At the r²SCAN+rVV10 level, SrAgBiTe₃ (space group P2₁/m) shows an EFG tensor eigenvalue Vzz for Bi of -12.5 ×10²¹ V/m², an EFG asymmetry parameter η at the Bi site of 0.24, an absolute value of the nuclear quadrupole coupling constant of bismuth of 128 MHz and a maximum bismuth nuclear quadrupole resonance (NQR) frequency of 21.1 MHz.